Computed values

When La2AlInO6 (R-3) is calculated with SevenNet-0 (machine-learned potential), the volume per atom is 12.8 Å³/atom.
When ScZr2Au3Al3 (Amm2) is calculated with PBEsol+SOC, the volume per atom is 18.1 Å³/atom.
We ran PET-MAD-S 1.6 (machine-learned potential) on CuAl2PSe2 (I-4m2) and found that its volume per atom is 21.2 Å³/atom.
When MnAl2TiO6 (R3) (+1% (0001) biaxial strain) is calculated with rigid-ion Morse (force field) (remark: not the ground state), the volume per atom is 9.8 Å³/atom.
When Sn2S3Se (P-1) is calculated with rev-vdW-DF2, the volume per atom is 24.4 Å³/atom.
We ran PBEsol on Ba3SiO (Pm-3m) and found that its volume per atom is 29.6 Å³/atom.
When Ga3Al5N7As (P3m1) is calculated with r²SCAN, the volume per atom is 12.5 Å³/atom.
We ran HSE12 on WNi8 (I4/mmm) and found that its volume per atom is 10.8 Å³/atom.